MACE-MPA-0 (machine-learned potential) gives Ag₂AuSn (space group P4/mmm) a lowest Γ-point phonon frequency excluding acoustic modes (imaginary reported as negative) of 49.26 cm^-1. LDA gives CuInSn (space group F-43m) a lowest Γ-point phonon frequency excluding acoustic modes (imaginary reported as negative) of 127.4 cm^-1. MACE-MPA-0 (machine-learned potential) gives Sc₅Pt₄Mg (space group P4/mmm) a lowest Γ-point phonon frequency excluding acoustic modes (imaginary reported as negative) of 40.69 cm^-1. MACE-MPA-0 (machine-learned potential) predicts that FeCo5Al2 (space group I4/mmm) has a lowest Γ-point phonon frequency excluding acoustic modes (imaginary reported as negative) of 142.0 cm^-1.